Calculated properties

[B2GP-PLYP-D3(BJ)//ωB97X-D3(BJ)] the gas-phase ion-pair formation e⁻ + Rh(NH2) → Rh⁺ + NH2⁻ + e⁻ (remark: not checked against measurements; an atom's spin-orbit lowering may be too small): thermodynamic threshold energy at 0 K = 9.24 eV
[ωB97M-V//r2SCAN+rVV10] amorphous WO3 with 4.1 OH per nm² (a model of tungsten's native oxide), reaction MoF6 → MoF5* + F*, 1.46 nm² cell (remark: r2SCAN+rVV10 missed its lab check on barriers; from a constrained structure, not a true saddle; one patch of a glass that a learned potential made): ΔE‡ relative to the separated reactants = -0.83 eV
[DFT (r2SCAN)] non-crystalline In–Ga–Zn oxide with [In]:[Ga]:[Zn] = 2:2:1, Zn atom (bonded to 5 O; 3.96 Å from the defect) at interstitial H (charge -1; as H on metal; nearest metals Ga at 1.8 Å, In at 2.0 Å, In at 2.7 Å, In at 3.0 Å and Ga at 3.0 Å) (remark: not checked against measurements; a learned potential made the glass; usually not the lowest form at this charge; without the cell's charged background, about 0.2 eV higher per unit of positive charge; with the core hole its sign may differ): Zn 1s BE shift (initial state only) vs. mean Zn BE of the defect-free film = -0.14 eV, defect-induced initial-state shift in the Zn 1s binding energy of the same atom = -0.07 eV
[B2GP-PLYP-D3(BJ)//ωB97X-D3(BJ)] gaseous YF, name: yttrium monofluoride (remark: this method's mean absolute error is over its lab check's limit): adiabatic ionization energy (AIE) = 6.58 eV
[PBE0-D3(BJ)//ωB97X-D3(BJ)] H atom loss from gaseous CHCl3 to form CCl3 (remark: not checked against measurements): BDE at 0 K = 3.74 eV
[transition-state theory on r2SCAN+rVV10] bare TiN(100) slab, reaction Mo(PhEt)2 → Mo(PhEt)* + PhEt* (Mo(PhEt)2 = bis(ethylbenzene)molybdenum) at a full inhibitor layer of pyridine (bound by pyridine → C5H4N* + ½ H2; 4.5 per nm²), A = 1.78 nm², P = 10 Pa (remark: not checked against measurements; a structure isn't fully relaxed; from a constrained structure, not a true saddle; its electronic state is in doubt; the final products' energy is unknown; with estimated vibrations): log10 of the net turnover frequency in s⁻¹ at 150 °C, neglecting competing reactions = -95.3, log10 of the net turnover frequency in s⁻¹ at 250 °C, neglecting competing reactions = -77.4, log10 of the net turnover frequency in s⁻¹ at 350 °C, neglecting competing reactions = -65.2
[optB88-vdW//rev-vdW-DF2] H-transfer step from adsorbed CCHCHCHC to the Ru(10-15) surface, CCHCHCHC* → CCHCHCC* + H* (remark: not checked against measurements): reaction energy with each species adsorbed separately = 0.21 eV
[r2SCAN+rVV10//rev-vdW-DF2] the reaction H2O* + Cl* → HCl* + OH* on Ir(111) (remark: not checked against measurements): reaction energy with each species adsorbed separately = 1.53 eV
[r2SCAN with HSE06 band edges + a hydrogenic model with r2SCAN's band mass] wurtzite ZnO (space group P63mc), Sn on Zn's site, in the growth that favours it most, with chemical potentials relative to the elements of 0 eV for Sn and -0.48 eV for Zn (remark: not checked against measurements): energy of formation for net charge +1 with the electron chemical potential at the VBM = -0.86 eV
[hybrid DFT (HSE06)] CuAu-ordered GaAlAs2 (space group P-4m2), Pb dopant on a Ga site (Pb_Ga), atomically ordered alloy, each species in equilibrium with its pure elemental phase (remark: not checked against measurements): energy of defect formation with the Fermi level at the gap centre = 1.75 eV, stable charge state q at midgap EF = 1 e, energy of formation for net charge +1 with the electron chemical potential at the VBM = 0.82 eV, energy of formation for net charge 0 with the electron chemical potential at the VBM = 2.19 eV, energy of formation for net charge -1 with the electron chemical potential at the VBM = 3.87 eV
[PBEsol ΔSCF on HSE06 geometries] nitrogen-containing SiO2 on the ±(0001) surfaces of 4H-SiC, O atom (bonded to 1 C at 1.44 Å and 1 Si at 1.63 Å with an angle of 133°; 0.7 Å into the amorphous SiO2 from the interface at the C face (000-1) of 4H-SiC) in a stack (remark: atoms' shifts narrowly missed their lab check; one small model of the interface): O 1s CLS vs. mean BE inside a-SiO2 = -0.27 eV, initial-state contribution to the O 1s core-level shift relative to the mean line inside the amorphous SiO2 = 0.57 eV, final-state screening component of the O 1s XPS shift from the mean line in the bulk-like region of the amorphous SiO2 = -0.84 eV
[ωB97M-V//ωB97X-D3(BJ)] the gas-phase dissociation MoF5(NHtBu)⁺ → MoF4(NHtBu)⁺ + F (remark: not checked against measurements; the ion is at best metastable): D(0 K) = 2.44 eV